Within r2SCAN+rVV10, In4Te2Se3 in C2/m, No. 12 is found to have a V/N of 27.0 Å³ per atom.